Q: What does r2SCAN ΔSCF give for a Zn atom (with a share of the trapped electrons; neighbours O at 1.97, 2.03 and 2.18 Å; nearest metal Ga at 2.44 Å; 1.89 Å from the defect) at an O vacancy holding one H (charge -1; as H on metal; the missing O was bonded to 1 In, 1 Ga and 2 Zn; nearest metals Ga at 1.7 Å, Zn at 1.9 Å, In at 2.4 Å, Zn at 2.5 Å and Ga at 3.5 Å) in amorphous InGaZnO4 (cooled at 3 K/ps) (remark: not checked against measurements; a learned potential made the glass; it may ionize in a larger cell; metals trap two of the electrons, and in HSE06 such forms are almost never as stable as charge +1; without the cell's charged background, about 0.2 eV higher per unit of positive charge)?
A: The Zn 2p XPS binding energy shift vs. the mean over Zn atoms in the defect-free film is -0.42 eV.

Q: What does r2SCAN give for Se on Pt's site at the intrinsic stacking fault on (111) in Pt (Fm-3m) (remark: this method missed its lab check; a lower structure may be missing; may be too low, as whole planes slid)?
A: The Δγ per 1% of sites (dilute random solution estimate) is -91.6 mJ/m².

Q: What does PBEsol give for the band of the bend of OH bonded to two Al and Hf (the 3rd highest in wavenumber of 3 such; one mode per cell) at the reacting site after the step O-H* + O-HfCl3* → (O)2HfCl2* + HCl (earlier: HfCl4 binds at O-H and loses Cl as HCl) on hydroxyl-covered (0001) face of alpha-Al2O3 with 15.3 bridged OH groups/nm² (supercell cross-section 1.4 nm²) (remark: such values missed their lab check in r2SCAN+rVV10; the product may have lower forms)?
A: The band position (harmonic approximation) is 739 cm⁻¹.

Q: What does r2SCAN+rVV10 on rescaled PBEsol geometries give for the [010]-oriented step edge on the (100) face of aluminum (Al) (Fm-3m) (no reconstruction, monolayer-high, from the (401) vicinal surface with 8.0 Å wide terraces) (remark: rough, as it depends on the slab's thickness; such dipoles came out smaller than the few measured ones)?
A: The step dipole moment per repeat unit (positive when it reduces the work function) is 0.051 D.

Q: What does PBEsol give for layered h-GaN (constrained flat) doped with 4.17 cat.% Mg and with O on 4.17% of the anion sites (zero stress, one Ga46Mg2N46O2 special quasirandom structure (SQS)) (remark: not checked against measurements)?
A: The E − Ewz is 425.6 meV per formula unit.

Task: estimate the r2SCAN on PBEsol geometries result for randomly placed Cl atoms on C sites in TiC (Fm-3m) (12.0 per 100 lattice sites, or 24% of the C sites).
Answer: electronic density of states at the Fermi energy, N(EF) 0.37 states/(eV atom)

Q: What does PBEsol give for wz-AlN with In on 25% of all cation sites, added plane by plane to adjacent (0001) layers (no external stress, supercell composition Al36In12N48, one polar domain) (remark: the same calculation in r2SCAN+rVV10 missed its lab check)?
A: The piezoelectric strain coefficient d33 is 4.9 pm/V, the piezoelectric strain coefficient d31 is -2.4 pm/V, the piezoelectric strain coefficient d15 is -5.4 pm/V and the d33,f of a substrate-clamped film along the c axis is 3.52 pm/V.

Q: What does PBEsol give for the [001]-oriented step edge on the (110) face of molybdenum disilicide (MoSi2) (C11b structure, unreconstructed, one layer high, from the vicinal (320) surface with terraces 11.3 Å wide, for the Mo atom with 6 neighbours within 3.13 Å)?
A: The outward relaxation perpendicular to the vicinal surface relative to the bulk-terminated position is -0.13 Å, the mean bond-length relaxation (d − d_bulk)/d_bulk is -3.4 % and the centroid of the occupied d-projected DOS with respect to EF is -2.15 eV.

Q: What does transition-state theory on optB88-vdW//r2SCAN+rVV10 give for the reaction HfCp2Cl2 → C10H9Cl2Hf* + H* (by C-H scission; HfCp2Cl2 = dichlorobis(cyclopentadienyl)hafnium) at a full inhibitor layer of acetylacetone (enol) (bound by Hacac → C5H7O2* + ½ H2; 2.5 per nm²) on bare ruthenium(0001) (1.57 nm² supercell, gas pressure 10 Pa) (remark: not checked against measurements; an unconfirmed saddle; assumes that the H is carried off; the inhibitors move aside, over an unknown barrier; with estimated vibrations)?
A: The lg(r_net / s⁻¹) per site, competing pathways excluded, T = 150 °C is -9.8, the lg(r_net / s⁻¹) per site, competing pathways excluded, T = 250 °C is -8.3 and the lg(r_net / s⁻¹) per site, competing pathways excluded, T = 350 °C is -7.2.

Q: What does rev-vdW-DF2 give for solid Sr(C5Me5)2(thf)2 (molecular solid, C2/c, 4 f.u. per primitive cell)?
A: The calculated density is 1.266 g/cm^3 and the length of the crystallographic unique axis is 20.285 Å.

Q: What does HSE06 ΔSCF on r2SCAN+rVV10 geometries give for a C atom (bonded to H, N and C; one of 2 alike) of gaseous pyridine (free molecule)?
A: The C 1s binding energy (referenced to the vacuum level, calibrated to one measured line) is 291.40 eV and the XPS chemical shift of C 1s vs. C bonded to 4 H in CH4(g) is 0.56 eV.

Task: estimate the B2GP-PLYP-D3(BJ)//ωB97X-D3(BJ) result for I atom loss from gaseous VCl3I to form VCl3 (remark: not checked against measurements).
Answer: bond dissociation energy at 0 K 2.17 eV

Q: What does r2SCAN give for polar orthorhombic (Pca21) ZrO2 with In on 12.5% of the cation sites and Nb on 12.5% of the cation sites (stress-free, one quasi-random Zr24In4Nb4O64 cell, single domain, axis 1 the long one and 3 along the polarization as counted from fluorite) (remark: not checked against measurements)?
A: The 33 component of the piezoelectric stress tensor e is -1.90 C m⁻², the 31 component of the piezoelectric stress tensor e is -3.33 C m⁻², the 32 component of the piezoelectric stress tensor e is -2.28 C m⁻², the 15 component of the piezoelectric stress tensor e is -0.49 C m⁻² and the 24 component of the piezoelectric stress tensor e is 0.71 C m⁻².

Task: estimate the ωB97M-V/C-PCM//B3LYP-D4 result for the reaction Si(CH3)3(OSiH3) + H2O → Si(OH)(CH3)3 + SiH3(OH) in aqueous solution (undissociated solutes at 1 mol L⁻¹ in pure water, no explicit solvent molecules) (remark: checked against only a few measurements).
Answer: ΔG at 25 °C 8.1 kJ/mol

Task: estimate the r2SCAN on HSE06 geometries result for germanium at the silicon position neighboring aluminum at the silicon position in quartz (silica) (P3221) (charge 0, spin 1/2, about C1 symmetry, nucleus: O with 1 Ge at 1.80 Å and 1 Al at 1.84 Å, with the most spin) (remark: HSE06, which gave the structure, may spread the hole too far; in a test radical the isotropic part was over 25% off the all-electron value).
Answer: ¹⁷O isotropic hyperfine coupling constant -68.2 MHz and ¹⁷O axial hyperfine parameter b with A∥ = a + 2b -91.7 MHz

Q: What does harmonic transition-state theory on RPBE//rev-vdW-DF2 give for CH3CCH2(a) → CH3CCH(a) + H(a) on the Al-terminated (001) face of θ-CuAl2?
A: The log₁₀ of the forward rate constant kf (s⁻¹) at 200 °C is 2.5, the log₁₀ of the forward rate constant kf (s⁻¹) at 300 °C is 4.4, the log₁₀ of the forward rate constant kf (s⁻¹) at 400 °C is 5.8 and the log10 of the reverse rate constant in s⁻¹ at 300 °C, per site at unit coverages is 7.0.